{"formula": "monoclinic Sr3Ca2Pd2 intermetallic", "sg": "C2/m", "xc": "DFT (r2SCAN)", "nearest neighbours (Ca–Pd) [Å]": 2.90, "nearest neighbours (Sr–Pd) [Å]": 3.20}
{"formula": "FeCoIr", "sg": "I4mm", "xc": "DFT (r2SCAN)", "nearest neighbours (Fe–Co) [Å]": 2.45, "nearest neighbours (Fe–Ir) [Å]": 2.57}
{"formula": "Ni4Pd15Au", "sg": "P4/mmm", "xc": "DFT (r2SCAN)", "nearest neighbours (Ni–Pd) [Å]": 2.68, "nearest neighbours (Pd–Pd) [Å]": 2.70, "nearest neighbours (Pd–Au) [Å]": 2.74}
{"formula": "rhombohedral Ti3V3Pd2 intermetallic", "sg": "R32", "xc": "DFT (r2SCAN)", "nearest neighbours (Ti–V) [Å]": 2.47, "nearest neighbours (Ti–Pd) [Å]": 2.75}
{"formula": "orthorhombic yttrium gallium silicide (Y2Ga3Si)", "sg": "Pmm2", "xc": "DFT (r2SCAN)", "nearest neighbours (Ga–Si) [Å]": 2.37, "nearest neighbours (Ga–Ga) [Å]": 2.38, "nearest neighbours (Y–Ga) [Å]": 3.12, "nearest neighbours (Y–Si) [Å]": 3.12}
{"formula": "triclinic C10H23N2O2PS2", "sg": "P-1", "xc": "r2SCAN+rVV10", "nearest neighbours (P–S) [Å]": 1.92}
{"formula": "orthorhombic FeCo5 intermetallic", "sg": "Cmmm", "xc": "DFT (r2SCAN)", "nearest neighbours (Co–Co) [Å]": 2.41, "nearest neighbours (Fe–Co) [Å]": 2.42}
{"formula": "NiRh2Pt", "sg": "P4mm", "xc": "DFT (r2SCAN)", "nearest neighbours (Ni–Rh) [Å]": 2.57, "nearest neighbours (Ni–Pt) [Å]": 2.62, "nearest neighbours (Rh–Rh) [Å]": 2.67}